low-density a-InGaZnO4 (ρ = 4.75 g/cm³), In atom (bonded to 5 O; 3.79 Å from the defect) at an O vacancy holding one H (charge -1; as H on metal; the missing O was bonded to 1 In, 2 Ga and 1 Zn; nearest metals Ga at 1.9 Å, Ga at 2.2 Å, In at 2.3 Å, Ga at 2.9 Å and Zn at 3.0 Å) by r2SCAN (remark: not checked against measurements; a learned potential made the glass; metals trap two of the electrons, and in HSE06 such forms are almost never as stable as charge +1; without the cell's charged background, about 0.2 eV higher per unit of positive charge; with the core hole its sign may differ) => In 1s XPS binding energy shift (initial-state approximation) referenced to the mean of all In sites in the defect-free film -0.30 eV, In 1s binding energy shift without final-state effects, relative to the same atom in the absence of the defect -0.47 eV